Calculated properties

Calculations on the reaction WCl5 → WCl4* + Cl* at a full inhibitor layer of bis(dimethylamino)dimethylsilane (bound by SiMe2(NMe2)2 → SiC4H12N* + C2H6N*; 1.1 per nm²), less one molecule per cell, on clean TiN(100) (in-plane cell area 1.78 nm², pressure of the gas 10 Pa) with transition-state theory on rev-vdW-DF2//r2SCAN+rVV10 (remark: not checked against measurements; its electronic state is in doubt; with estimated vibrations) yield an Ea(from adsorbed state, 400 °C) in the Arrhenius rate law of 0.97 eV, a log10 k_fwd (k_fwd in s⁻¹, adsorbed reactant) at 400 °C of 6.0, a base-10 logarithm of the reverse rate coefficient in s⁻¹ at 400 °C of 5.3 and a lg(rf / s⁻¹) per site, reverse reaction excluded, T = 400 °C of 4.0. Calculations on a supported Co_6 cluster on bare TiC(100) (most stable cluster geometry obtained, surface reaction not included) with r2SCAN+rVV10 (remark: this method missed its lab check; the reference is hcp Co, though this method puts fcc lower) yield an energy per atom relative to the bulk metal of 0.96 eV. Calculations on one impact of a neutral 25 eV He atom on clean W(100) surface (normal incidence, impact parameters 1.36 Å to top-layer W and 1.23 Å to W at depth 1.5 Å, slab at 0 K, depth measured from the topmost host atom, positive inward) with r2SCAN molecular dynamics (remark: one trajectory, not a mean) yield a projectile KE after 67.2 fs of 21.70 eV. With rev-vdW-DF2 with spin-orbit coupling, we obtain for a parallel bilayer of CdI2-type CaCl2 on InSe in AbbA BcA stacking (stacking order: bottom → top, anions: uppercase, in-plane lattices: strained to match) (remark: not checked against measurements) a theoretical bandgap energy of 1.44 eV. With r2SCAN+rVV10, we obtain for monoclinic (P21/c) Hf0.5Zr0.5O2 with Mg on 3.12% of the cation sites and compensating vacancies on 1.56% of the O sites (clamped to the polar phase's (111) plane at +1% biaxial strain, in its own lowest orientation, one quasi-random Zr16Hf15MgO63 cell) an effective coordination of O atoms of 3.4 and an average length of bonds to O of 2.121 Å. With r2SCAN, we obtain for a Zn atom (bonded to 4 O; to 5 O without the defect; 2.11 Å from the defect) at an O vacancy (charge 0; the missing O was bonded to 1 Ga and 3 Zn; nearest metals Zn at 2.1 Å, Zn at 2.1 Å, Zn at 2.5 Å, Ga at 2.6 Å and Ga at 3.1 Å) in amorphous In-Ga-Zn oxide (In:Ga:Zn = 1:3:6) (remark: not checked against measurements; a learned potential made the glass; with the core hole its sign may differ) an initial-state Zn 1s core-level shift (CLS) from the mean Zn binding energy in the defect-free film of 0.85 eV and an initial-state Zn 1s core-level binding energy shift relative to the same atom in the defect-free structure of 0.33 eV. Calculations on the elementary step NiCl* → Ni* + Cl* on Ni/Si-terminated NiSi(111) with rev-vdW-DF2 (remark: the saddle has no imaginary mode on a rigid slab; the surface itself rearranges; the barrier may be too low, as DFT didn't follow the whole path) yield a Ni-Cl bond length in the transition state (breaking bond) of 3.47 Å, a net Bader charge of the adsorbate at the transition state of -1.00 e and a change in forward activation energy on including zero-point energy of 0.00 eV. With rev-vdW-DF2, we obtain for CCHCHCHCO* dissociation to CCHCHCHC* + O* on O/Rh(111) with an initial coverage of 7.9 O atoms/nm² (cell cross-section 1.01 nm^2) (remark: this method missed its lab check on clean surfaces' barriers; the barrier may be too high, as the path starts above the reactants' lowest state; the layer rearranges into a higher form than its reference, and a lower one may exist; the search may have missed a lower arrangement of the layer) a transition-state energy relative to that on the clean surface, both referenced to the gas phase of 2.60 eV. Calculations on w-GaN:Gd with Gd at 16.7% of cation sites ((0001) thin film under +1% biaxial strain, one quasirandom Ga40Gd8N48 supercell, monodomain state) with PBEsol (remark: the same calculation in r2SCAN+rVV10 missed its lab check) yield a clamped-film piezoelectric coefficient d33,f along the film normal of 5.51 pm/V. With ωB97M-V//ωB97X-D3(BJ), we obtain for the gas-phase reaction HfCl4 + cyclo[OSiH2OSiH2] → Hf(OSiH2OSiH2Cl)Cl3 (second reactant: a molecular model of a siloxane ring of two Si; surface modeled: silica) (remark: not checked against measurements; the new group bends back onto the metal, which a surface may not allow) a reaction enthalpy ΔHr (298 K) of -135.5 kJ/mol, a molar Gibbs energy change on reaction at 100 °C and a pressure of 1 bar of -83.9 kJ/mol, a molar Gibbs energy change on reaction at 200 °C and a pressure of 1 bar of -68.9 kJ/mol, a molar Gibbs energy change on reaction at 300 °C and a pressure of 1 bar of -53.9 kJ/mol and a molar Gibbs energy change on reaction at 400 °C and a pressure of 1 bar of -38.9 kJ/mol. Calculations on a surface O atom (bonded to H, and to O of the adsorbate; accepting an H bond from O, donating an H bond to O; 0.1 Å above the adsorbate-free surface's top heavy atom) beside reacted atomic O (turned into HO2 (with OH from the slab, on Si)) on hydroxylated α-quartz SiO2(0001) (9.7 geminal OH/nm²) (adsorption density 0.70 nm⁻²) with r2SCAN on r2SCAN+rVV10 geometries (remark: other products may be lower; less sure, as electrons probably drifted into a level that the hole pulls down) yield a Bader charge on core-ionised O, counting the hole's positive charge of -0.44 e. Calculations on the gas-phase reaction cyclo[C(CH2CH3)CH2CH2CH2CH2CH] → cyclo[C(CH2CH3)CHCH2CH2CHCH] + H2 with optB88-vdW//PBE0-D3(BJ) (remark: not checked against measurements) yield a heat of reaction, ΔH, at 298 K of 95.2 kJ/mol.